First-principles data

Crystal  System  Method  Remark  Segregation energy relative to a substitutional site in bulk RhAl (negative = favorable segregation) [eV]
RhAl (CsCl prototype), Σ3 (111)[1-10] symmetric tilt grain boundary, Zr on Al site  substituting on the most compressed Al site, one solute atom per 0.61 nm²  r2SCAN  not checked against measurements  -0.31